DFT results

Crystal  System  Functional  Remark  Arrhenius desorption activation energy of the intact molecule at 250 °C [eV]  log10 of the rate coefficient for molecular desorption in s⁻¹ at 150 °C  log10 of the rate coefficient for molecular desorption in s⁻¹ at 250 °C  log10 of the rate coefficient for molecular desorption in s⁻¹ at 350 °C  log10 of the rate coefficient for molecular desorption in s⁻¹ at 450 °C
monoclinic HfO2(-111) chlorinated to 2.3 Cl/nm² at terminal sites and 6.9 Cl/nm² at bridging sites  aniline adsorbed, surface cell area 1.31 nm²  transition-state theory on ωB97M-V//r²SCAN+rVV10  not checked against measurements; includes the strain of a crowded layer  0.61  9.8  11.2  12.1  12.8